compound, space group, case, theory, result
Sr3ZrAl2O9, P-3m1, "neutral O vacancy (next to 1 Al and 1 Zr), 45-atom cell", PBEsol, electronic density of states near the Fermi level (within about 0.4 eV) 0.453 states/eV per atom
Fe-Co compound FeCo7, #225, "neutral Fe-on-Co antisite (next to 12 Co), 32-site supercell", TM, electronic density of states near the Fermi level (within about 0.4 eV) 0.884 states/eV per atom; spin polarization near E_F -63.72 %; total spin moment m_s of the cell 58.9 μB; max. atomic spin moment m_s 2.664 μB
NbVInC, P-3m1, "Ga substituting for In, 25% Ga", r2SCAN+SOC, electronic density of states near the Fermi level (within about 0.4 eV) 0.539 states/eV per atom
TiMo3Si2C6, P3m1, "Nb substituting for Ti, 1 in 4", PBEsol, electronic density of states near the Fermi level (within about 0.4 eV) 0.441 states/eV per atom
SnTe (tin telluride), #164, "neutral F interstitial defect, 36-site supercell", HSE06, electronic density of states near the Fermi level (within about 0.4 eV) 0.140 states/eV per atom
NbVC (niobium vanadium carbide), #156, "neutral Nb vacancy defect (site 1 of 3), 36-site supercell", PBEsol, electronic density of states near the Fermi level (within about 0.4 eV) 0.666 states/eV per atom
AlB2-type ScZn2, -, "neutral Zn-on-Sc antisite, 36-site supercell", mBEEF, electronic density of states near the Fermi level (within about 0.4 eV) 0.578 states/eV per atom
TiS2 (titanium sulfide), -, "Ta on the Ti site in a sheet, 6.25% Ta doping", r2SCAN, electronic density of states near the Fermi level (within about 0.4 eV) 0.307 states/eV per atom